DFT results

Q: What does vdW-DF-cx give for a (010)-oriented surface of orthorhombic titanium monosilicide (space group Cmmm) (10.5 Å slab) (remark: doubtful: it includes the strain energy of another functional's geometry)?
A: The specific surface energy is 1.54 J/m².

Task: estimate the LDA result for a (112̄0)-oriented surface of rhombohedral MgSnSTe (space group R3m) (18.3 Å slab).
Answer: specific surface energy 0.52 J/m²

Q: What does PBE give for a (101̄0)-oriented surface of trigonal TaMoN₂ (space group P3̄m1) (7.5 Å slab)?
A: The specific surface energy is 2.02 J/m².

Q: What does AM05 give for a (110)-oriented surface of tetragonal WAs (space group I4₁md) (5.9 Å slab) (remark: doubtful: it includes the strain energy of another functional's geometry)?
A: The specific surface energy is 1.39 J/m².

Q: What does LDA give for a (010)-oriented surface of orthorhombic TiTaAl₄ (space group Amm2) (5.8 Å slab)?
A: The specific surface energy is 2.04 J/m².

Task: estimate the PBE result for a (112̄0)-oriented surface of CuPt-ordered GaP₀.₅As₀.₅ (6.0 Å slab).
Answer: specific surface energy 0.68 J/m²

Q: What does PBE give for a (110)-oriented surface of tetragonal ordered Hf₀.₅Zr₀.₅C (space group P4/mmm) (9.3 Å slab) (remark: doubtful: it includes the strain energy of another functional's geometry)?
A: The specific surface energy is 1.67 J/m².

Task: estimate the PET-OMat-S (machine-learned potential) result for a (101̄0)-oriented surface of trigonal NiZnSn₂ (space group P3̄m1) (7.3 Å slab).
Answer: specific surface energy 0.72 J/m²